DFT results

formula, space group, case, functional, remark, result
YPSe3S, P-1, "selenium vacancy, site 2i at 0.12 0.53 0.77", HSE06 hybrid DFT, further charges may be stable, (+2/+1) CTL above the VBM 0.13 eV; (+2/+1) CTL below the CBM 2.02 eV; (+1/0) CTL above the VBM 0.54 eV; (+1/0) CTL below the CBM 1.61 eV
ordered LiTa0.25Nb0.75O3, R3, "titanium at the niobium position, site 3a at 0 0 0.86", r2SCAN with HSE06 band edges, further charges may be stable, (+3/+2) CTL above the VBM 1.01 eV; (+3/+2) CTL below the CBM 4.03 eV
β-trisilicon tetranitride, P63/m, carbon at the nitrogen position next to carbon at the nitrogen position, r2SCAN meta-GGA, -, (0/-2) CTL above the VBM 2.68 eV
dilithium naphthalenedicarboxylate (C12H6Li2O4), P21/c, "hydrogen vacancy, site 4e at 0.5 0.05 0.17", HSE06 hybrid DFT, -, (+1/0) CTL above the VBM 0.65 eV; (+1/0) CTL below the CBM 2.62 eV; (0/-1) CTL above the VBM 2.85 eV; (0/-1) CTL below the CBM 0.41 eV
magnesium zinc nitride MgZn2N2, P-3m1, aluminum at the magnesium position, HSE06 hybrid DFT, -, (+1/0) CTL above the VBM 1.45 eV; (+1/0) CTL below the CBM 0.00 eV
Mg3MoN4, Pmn21, "Al on Mg's site, site 4b at 0.25 0.33 0.5", r2SCAN with HSE06 band edges, further charges may be stable, (+1/0) CTL above the VBM 3.31 eV; (+1/0) CTL below the CBM 0.94 eV
lithium beryllium phosphide LiBeP, P4/nmm, beryllium self-interstitial, r2SCAN with HSE06 band edges, further charges may be stable, (+2/-1) CTL above the VBM 1.38 eV; (+2/-1) CTL below the CBM 0.39 eV
delta-BIBO, -, "boron vacancy, site 4a at 0.0 0.82 0.08", HSE06 hybrid DFT, -, (+3/+1) CTL above the VBM 0.79 eV; (+3/+1) CTL below the CBM 4.58 eV; (+1/-1) CTL above the VBM 1.39 eV; (+1/-1) CTL below the CBM 3.98 eV; (-1/-3) CTL above the VBM 1.62 eV; (-1/-3) CTL below the CBM 3.75 eV
monoclinic hafnium(IV) oxide, -, hafnium vacancy next to tin at the hafnium position, HSE06 hybrid DFT, the host may rearrange around Sn_Hf–v_Hf(0); the host may rearrange around Sn_Hf–v_Hf(-1); Sn_Hf–v_Hf can rearrange into a lower defect, (0/-1) CTL above the VBM 1.14 eV; (0/-1) CTL below the CBM 4.54 eV
barium silver oxide BaAg2O2, I41/amd, europium at the silver position, r2SCAN with HSE06 band edges, further charges may be stable, (+2/+1) CTL above the VBM 1.38 eV; (+2/+1) CTL below the CBM 1.68 eV; (+1/0) CTL above the VBM 2.91 eV; (+1/0) CTL below the CBM 0.15 eV
PdSeO4, C2/c, "O vacancy, site 8f at 0.18 0.08 0.78", HSE06 hybrid DFT, further charges may be stable, (0/-1) CTL above the VBM 2.25 eV; (0/-1) CTL below the CBM 1.06 eV
Zr-Pt-Ga-Bi compound Zr2Pt2GaBi, I-42d, tin at the bismuth position, HSE06 hybrid DFT, -, (0/-1) CTL above the VBM 0.04 eV; (0/-1) CTL below the CBM 1.21 eV
ordered ZnTe0.25Se0.75, R3m, fluorine at the tellurium position, r2SCAN+rVV10 with HSE06 band edges, -, (+1/-1) CTL above the VBM 0.96 eV; (+1/-1) CTL below the CBM 0.56 eV
zinc-blende AlAs, F-43m, Te on As's site next to a vacancy of As, HSE06 hybrid DFT, Te_As–v_As can rearrange into a lower defect, (+2/0) CTL above the VBM 0.92 eV; (+2/0) CTL below the CBM 1.17 eV
praseodymium gallium oxide Pr4Ga2O9, P21/c, hydrogen in an interstitial position, r2SCAN with HSE06 band edges, 4f levels left out, (+1/-1) CTL above the VBM 3.61 eV; (+1/-1) CTL below the CBM 1.54 eV
RuAl2, Fddd, C on Al's site, r2SCAN with HSE06 band edges, further charges may be stable, (-1/-2) CTL above the VBM 0.37 eV; (-1/-2) CTL below the CBM 0.22 eV
CdZn3Se4, P-4m2, Se on Cd's site, r2SCAN+rVV10 with HSE06 band edges, -, (+2/+1) CTL above the VBM 0.03 eV; (+2/+1) CTL below the CBM 2.07 eV; (+1/0) CTL above the VBM 0.48 eV; (+1/0) CTL below the CBM 1.63 eV; (0/-1) CTL above the VBM 1.61 eV; (0/-1) CTL below the CBM 0.49 eV
barium hydride nitride (Ba2NH), R-3m, potassium at the barium position, r2SCAN with HSE06 band edges, -, (+3/+2) CTL above the VBM 0.47 eV; (+3/+2) CTL below the CBM 1.51 eV; (+2/-1) CTL above the VBM 1.04 eV; (+2/-1) CTL below the CBM 0.94 eV
Bi2Se2S, Pnma, "antisite selenium on the bismuth sublattice, site 4c at 0.34 0.25 0.96", r2SCAN+rVV10 with HSE06 band edges, -, (+1/-1) CTL above the VBM 0.90 eV; (+1/-1) CTL below the CBM 0.63 eV
rubidium copper tantalum selenide Rb2CuTaSe4, Fddd, copper vacancy, HSE06 hybrid DFT, further charges may be stable, (+1/-1) CTL above the VBM 0.43 eV; (+1/-1) CTL below the CBM 2.47 eV
bixbyite diindium trioxide, Ia-3, magnesium at the indium position next to magnesium at the indium position, HSE06 hybrid DFT, -, (0/-2) CTL above the VBM 1.66 eV; (0/-2) CTL below the CBM 0.94 eV
potassium strontium cobalt hydride KSrCoH6, F-43m, antisite strontium on the potassium sublattice, DD-RSH-CAM, further charges may be stable, (+1/0) CTL above the VBM 4.97 eV; (+1/0) CTL below the CBM 1.95 eV
Ba3Y2O6, I4/mmm, "N on O's site, site 4e at 0 0 0.3", HSE06 hybrid DFT, -, (+3/+2) CTL above the VBM 0.97 eV; (+3/+2) CTL below the CBM 3.01 eV; (+2/+1) CTL above the VBM 1.63 eV; (+2/+1) CTL below the CBM 2.36 eV; (+1/0) CTL above the VBM 1.70 eV; (+1/0) CTL below the CBM 2.29 eV
CaGaO(BO3), Ccc2, B vacancy, r2SCAN with HSE06 band edges, -, (+2/+1) CTL above the VBM 1.22 eV; (+2/+1) CTL below the CBM 4.64 eV; (+1/0) CTL above the VBM 2.52 eV; (+1/0) CTL below the CBM 3.33 eV; (0/-1) CTL above the VBM 3.06 eV; (0/-1) CTL below the CBM 2.80 eV